Calculated properties

| crystal | space group | system | functional | remark | result |
|---|---|---|---|---|---|
| Ne/1H-MoS2 (one Ne atom, free-standing monolayer, one top-side V_S) | - | at the transition state for passing through | rev-vdW-DF2 on r2SCAN+rVV10 geometries | - | net spin moment 0.00 μB |
| a-In-Zn-O (cation ratio In:Zn = 1:1) | - | O atom (of a hydroxyl; neighbours In at 2.15 Å (which has 6 O), In at 2.24 Å (5 O), In at 2.36 Å (6 O); H at 1.065 Å; 1.06 Å from the defect) at interstitial H (charge +1; as a hydroxyl; nearest metals In at 2.6 Å, In at 2.6 Å, In at 2.7 Å, In at 2.8 Å and In at 2.8 Å), 1 eV broadening, energy scale calibrated to ZnO's measured peak | r2SCAN with a full core hole | not checked against measurements; a learned potential made the glass; includes a lasting rearrangement of the glass | cross section at the 1st of 2 maxima in the O K-edge NEXAFS spectrum 0.82 Mb; O K-edge XAS peak cross-section (peak 2 of 2) 1.34 Mb |
| HfZrO4 | #7 | point defect N_i, an ordered alloy, in the lowest form on its migration path | PBEsol | a rival form or path lies close; not checked against measurements | relaxation volume of the defect with charge -3, electron chemical potential at the VBM 10.0 Å3; relaxation volume of the defect with charge -3, electron chemical potential at the CBM 3.3 Å3 |
| Sn at the Σ11 (332)[1-10] symmetric tilt grain boundary in bcc Mo | - | one solute atom per 0.93 nm² | PBEsol | only its sign in r2SCAN was checked against measurements | free-surface minus interface segregation energy per solute atom (Rice-Wang, negative = embrittling), with the most stable site on either fracture surface -1.90 eV |
| InGaZnO4 | #10 | point defect P_O, with its cations ordered, on the O site with 2 Ga + 2 Zn neighbours at a mean 2.03 Å, net spin 1 μB at charge +2 and 0 μB at charge +1 | r2SCAN | one charge is never the lowest (negative U) | configuration-coordinate difference ΔQ between the q = +2 and q = +1 equilibrium geometries 2.98 amu^½ Å; max. atomic displacement, +2/+1 0.13 Å |
| Ni/Si-terminated NiSi(010) surface with an adsorbed CH2CHCH2 layer (lattice constants b < a < c) | - | 1.16 nm² cell | rev-vdW-DF2 | lies above a mixture of thinner and denser layers in rev-vdW-DF2 | work function for an areal density of 6.1 adsorbates per nm² 4.15 eV; mean Bader charge per adsorbate at 6.1 per nm² -0.84 e |
| an intermediate of the gas-phase oxidative addition Rh(EtCp) + H2 → RhH2(EtCp) | - | triplet, with both the old and the new bonds | r2SCAN-D4//ωB97X-D3(BJ) | not checked against measurements | ΔH(298 K) relative to separated reactants -100.4 kJ mol⁻¹ |
| bare NiSi(010), in the setting Pnma, whose b is the shortest axis versus amorphous SiO2 with 4.1 OH per nm² | - | initial uptake of HfCl4 with no inhibitor, precursor at 10 Pa | transition-state theory on r2SCAN+rVV10 (no better than guessing on published processes) | this method missed its lab check on sticking probabilities; first steps on ideal surfaces, not a film's selectivity; one patch of a glass that a learned potential made; the slab has a lower form; this approach missed its lab check on selectivity; uptake on NiSi(010) may be too high | decimal log of the ratio of uptake rates on NiSi(010) and on SiO2 at 150 °C 0.0; decimal log of the ratio of uptake rates on NiSi(010) and on SiO2 at 250 °C 0.0 |
| CH2CCHC(CH2)OH adsorbed on Si-terminated PtSi(011) (axes b < a < c) | - | - | detailed balance with unit sticking on rev-vdW-DF2 | this method missed its lab check on binding energies | desorption rate constant at 200 °C, log10(k/s⁻¹) -12.5; desorption rate constant at 300 °C, log10(k/s⁻¹) -7.1; desorption rate constant at 400 °C, log10(k/s⁻¹) -3.3 |
| one W atom on free-standing single-layer trigonal-prismatic (1H) MoS2 with one top-face S vacancy, at 6% biaxial tensile strain | - | where it lands from above, in a periodic sheet of 80 atoms | HSE06+rVV10 on r2SCAN+rVV10 geometries | - | HOMO level, with the atom-side vacuum level as zero -5.96 eV; lowest unoccupied level relative to vacuum on the atom side -5.28 eV |
| a-SiO2 (4.1 OH/nm²) | - | reaction [C2H3O2]* + HfCp2Me2 → Me* + [C2H3O2]Hf(C5H5)2Me (HfCp2Me2 = bis(cyclopentadienyl)dimethylhafnium) at a full inhibitor layer of acetic acid (bound by AcOH + OH* → C2H3O2* + H2O; 3.4 per nm²), less one molecule per cell,, 1.45 nm² cell, gas at 10 Pa | transition-state theory on r2SCAN+rVV10 | not checked against measurements; from a constrained structure, not a true saddle; one patch of a glass that a learned potential made; the slab has a lower form; the true top may be higher; with estimated vibrations | log10 of the prefactor of the reaction from the adsorbed state in s⁻¹ at 250 °C 12.2; log10 of the surface reaction rate constant relative to the adsorbed state, k in s⁻¹, T = 250 °C -4.7 |
| Cu at the coincidence interface of Mo(110) with TiN(001) | - | one solute atom per 0.84 nm², matched at 12:10 surface cells, rotated by 26.2°, TiN strained by -1.9% and -4.1% | PBEsol | the same calculation in r2SCAN missed its lab check; an idealized interface, with no sites tried inside the TiN; the fracture surfaces are metastable | Rice-Wang embrittlement energy per solute atom, signed negative for embrittlers and positive for cohesion enhancers, solute ending up on the Mo fracture surface -0.87 eV |
| Si(100)-(2×1), OH + H on every dimer, non-alternating (all OH on the same side of the dimer row) | - | reaction O-H* + O-AlCl2* → (O)2AlCl* + HCl (later ligand exchange; following O-H* + AlCl3 → O-AlCl2* + HCl; the grafted Al is bonded to one O and one OH of the surface), 1.18 nm² cell | HSE06-D3(BJ)//r2SCAN+rVV10 | r2SCAN+rVV10 missed its lab check on barriers | forward activation energy 1.10 eV; ΔE‡_rev (adsorbed products) 0.09 eV; overall energy barrier including desorption (largest rise from any state to a later one) 1.61 eV |
| Br–La pair (neutral atoms, isolated) | - | lowest electronic state found, head-on collision, by centre-of-mass energy | scalar-relativistic ωB97M-V | not checked against measurements | distance of closest approach at 1 eV 1.994 Å; distance of closest approach at 3 eV 1.925 Å; distance of closest approach at 10 eV 1.767 Å; distance of closest approach at 30 eV 1.541 Å; distance of closest approach at 100 eV 1.232 Å; distance of closest approach at 300 eV 0.944 Å |
| gas-phase dissociative ionization e⁻ + Ir(C5Me5)(C2H4) → Ir(C2H4)⁺ + C5Me5 + 2 e⁻ | - | - | ωB97M-V//ωB97X-D3(BJ) | not checked against measurements | minimum energy thermochemically required for the reaction at 0 K 11.48 eV |
| aqueous reaction Si(OH)2NH(SiH2NH) (ring cluster model of silicon nitride) + HF2⁻ with Si–N cleavage at Si(OH)2-NH | - | 3 further explicit waters, etchant at 1 mol/L, associative path | ωB97M-V/SMD//B3LYP-D4 | this method missed its lab check; ωB97M-V's Si-N barriers are far below those from measured etch rates | Gibbs free energy barrier at 25 °C (largest rise from the reactants or any preceding minimum) 39.2 kJ mol⁻¹; common logarithm of the transition-state theory (TST) rate per bond per second in 1 molar etchant at 25 °C 5.9; common logarithm of the per-bond second-order rate constant k_2 in L mol⁻¹ s⁻¹ (Eyring theory, 25 °C, infinite dilution) 5.9 |